Calculated properties

According to DFT (r2SCAN), a (010) slab of Sr3PdIrO6 (C2/c) (Sr2O2 termination above Sr) has an atom-projected moment m of the Ir atoms closest to the surface of 0.41 μB.
At the r²SCAN+U level, the (10-1) surface of Y2NiMnO6 (P21/c) (ending in O over O and O) shows an atom-projected moment m of the Mn atoms closest to the surface of 2.61 μB and an atom-projected moment m of the Ni atoms closest to the surface of 1.62 μB.
According to DFT (r2SCAN), a (101) slab of K2NiF4-type Sr2VO4 (a half-occupied layer of O termination above Sr) has an atom-projected moment m of the V atoms closest to the surface of 0.70 μB.
According to r²SCAN+rVV10, a (010) slab of Ag2FeSnSe4 (Pmn21) (2 Se termination above 2 Ag) has an atom-projected moment m of the Fe atoms closest to the surface of 3.34 μB.
According to r²SCAN+U, a (010) slab of NiVO3 (P-1) (O termination above Ni) has an atom-projected moment m of the Ni atoms closest to the surface of 1.57 μB and an atom-projected moment m of the V atoms closest to the surface of 0.65 μB.
At the DFT (r2SCAN) level, the (012) surface of MnFeB2 (P21/m) (ending in 2 B over MnFe) shows an atom-projected moment m of the Fe atoms closest to the surface of 2.29 μB and an atom-projected moment m of the Mn atoms closest to the surface of 2.88 μB.
According to DFT (r2SCAN), a (101) slab of T′-type La-326 (NiO termination above O) has an atom-projected moment m of the Ni atoms closest to the surface of 1.11 μB.
According to DFT (r2SCAN), the (100) surface of Heusler Fe2TiSn (Fm-3m) (ending in half a plane of Fe over TiSn) has an atom-projected moment m of the Fe atoms closest to the surface of 2.92 μB.
According to DFT (r2SCAN), a (110) slab of Sc2Sb (P4/nmm) (a half-occupied layer of Sc termination above ScSb) has an atom-projected moment m of the Sc atoms closest to the surface of 0.65 μB.
According to DFT (r2SCAN), a (100) slab of SrRuO3 (monostrontium ruthenate) (P21/m) (O termination above Sr) has an atom-projected moment m of the O atoms closest to the surface of 0.14 μB and an atom-projected moment m of the Ru atoms closest to the surface of 1.03 μB.
According to DFT (r2SCAN), a (001) slab of NiAsO2 (P2/c) (O termination above NiAs) has an atom-projected moment m of the Ni atoms closest to the surface of 1.57 μB.
At the r²SCAN+U level, the (10-17) surface of Ba2La2NiTe2O12 (R-3) (ending in half a plane of O over O) shows an atom-projected moment m of the Ni atoms closest to the surface of 1.64 μB.